Computed values

| Compound | Space group | Method | Result |
|---|---|---|---|
| Ag2TiN2 | P-3m1 | SevenNet-0 (machine-learned potential) | frequency of the lowest Γ-point optical mode (negative values denote imaginary frequencies) -46.40 1/cm |
| Zr6PtSn | Pm-3 | r2SCAN | Hill-averaged Poisson ratio 0.316; longitudinal acoustic velocity (polycrystalline average) 4.687 km s⁻¹; polycrystalline transverse sound velocity 2.430 km s⁻¹; Debye temperature from elastic constants 292.9 K |